1. aqueous [TeF3(OH)(H2O)], square pyramidal, singlet: B3LYP-D4/C-PCM with 12 explicit outer waters average first-shell Te–F distance 2.041 Å, mean bond length ⟨Te–OH⟩ 1.925 Å, average tellurium–water bond length 2.338 Å, number of solute–outer water hydrogen bonds with the solute as donor 3, number of H-bonds accepted from outer-shell waters 2